Calculated properties

| formula | symmetry | theory | result |
|---|---|---|---|
| HgAg2GeTe4 | I-4, tetragonal | r2SCAN+rVV10 | average frequency weighted by the Ag partial VDOS 79 1/cm; average frequency weighted by the Hg partial VDOS 58 1/cm; average frequency weighted by the Ge partial VDOS 173 1/cm; average frequency weighted by the Te partial VDOS 108 1/cm |
| MgV2O6 | C2/c | r2SCAN meta-GGA | average frequency weighted by the Mg partial VDOS 287 1/cm; average frequency weighted by the V partial VDOS 408 1/cm; average frequency weighted by the O partial VDOS 439 1/cm |
| Cs2ThF6 | Immm | r2SCAN meta-GGA | average frequency weighted by the Cs partial VDOS 67 1/cm; average frequency weighted by the Th partial VDOS 126 1/cm; average frequency weighted by the F partial VDOS 239 1/cm |
| MnY4OSe6 | P6_3mc, hexagonal | r2SCAN meta-GGA | average frequency weighted by the Y partial VDOS 134 1/cm; average frequency weighted by the Mn partial VDOS 134 1/cm; average frequency weighted by the O partial VDOS 384 1/cm; average frequency weighted by the Se partial VDOS 136 1/cm |
| barium iron iridium oxide (Ba3FeIr2O9) | P6_3/mmc, hexagonal | r2SCAN+U | average frequency weighted by the Ba partial VDOS 99 1/cm; average frequency weighted by the Fe partial VDOS 210 1/cm; average frequency weighted by the Ir partial VDOS 189 1/cm; average frequency weighted by the O partial VDOS 383 1/cm |
| Sb4Te3 | R-3m | r2SCAN+rVV10 | average phonon frequency ⟨ω⟩ 92 1/cm; Debye characteristic temperature from the first moment of the phonon spectrum 176 K; maximum phonon gap 0 1/cm; vibrational energy at 0 K 17.0 meV atom⁻¹; heat capacity per unit mass at constant volume and 298 K 0.197 J/(g K) |
| Ba2Ta2O7 | Cmcm | r2SCAN meta-GGA | average frequency weighted by the Ba partial VDOS 112 1/cm; average frequency weighted by the Ta partial VDOS 176 1/cm; average frequency weighted by the O partial VDOS 419 1/cm |
| strontium silver bismuth selenide (SrAgBiSe3) | P2_1/m, monoclinic | r2SCAN+rVV10 | average frequency weighted by the Ag partial VDOS 82 1/cm; average frequency weighted by the Sr partial VDOS 100 1/cm; average frequency weighted by the Bi partial VDOS 73 1/cm; average frequency weighted by the Se partial VDOS 122 1/cm |
| scandium gallium vanadium oxide (Sc2GaVO6) | R3, rhombohedral | r2SCAN+U | average frequency weighted by the Sc partial VDOS 279 1/cm; average frequency weighted by the Ga partial VDOS 219 1/cm; average frequency weighted by the V partial VDOS 296 1/cm; average frequency weighted by the O partial VDOS 433 1/cm |
| Y3O4Br | Cmcm | r2SCAN meta-GGA | average frequency weighted by the Y partial VDOS 196 1/cm; average frequency weighted by the O partial VDOS 413 1/cm; average frequency weighted by the Br partial VDOS 86 1/cm |
| Li2NaAsO4 | Pmn2_1, orthorhombic | r2SCAN meta-GGA | average frequency weighted by the Na partial VDOS 197 1/cm; average frequency weighted by the Li partial VDOS 421 1/cm; average frequency weighted by the As partial VDOS 329 1/cm; average frequency weighted by the O partial VDOS 455 1/cm |
| Zn2S2O7 | P-1, triclinic | r2SCAN meta-GGA | average frequency weighted by the Zn partial VDOS 168 1/cm; average frequency weighted by the S partial VDOS 583 1/cm; average frequency weighted by the O partial VDOS 490 1/cm |
| ordered PtCd0.5Zn0.5 | P4/mmm, tetragonal | r2SCAN meta-GGA | average frequency weighted by the Pt partial VDOS 100 1/cm; average frequency weighted by the Cd partial VDOS 127 1/cm; average frequency weighted by the Zn partial VDOS 174 1/cm |
| La5Y3O12 | I212121 | r2SCAN meta-GGA | average frequency weighted by the La partial VDOS 146 1/cm; average frequency weighted by the Y partial VDOS 182 1/cm; average frequency weighted by the O partial VDOS 353 1/cm |
| barium iridium oxide (Ba2IrO6) | P6_3mc, hexagonal | r2SCAN meta-GGA | average frequency weighted by the Ba partial VDOS 88 1/cm; average frequency weighted by the Ir partial VDOS 190 1/cm; average frequency weighted by the O partial VDOS 386 1/cm |
| Ba3Hf2ZrO9 | P-3m1 | r2SCAN meta-GGA | average frequency weighted by the Ba partial VDOS 100 1/cm; average frequency weighted by the Hf partial VDOS 166 1/cm; average frequency weighted by the Zr partial VDOS 236 1/cm; average frequency weighted by the O partial VDOS 371 1/cm |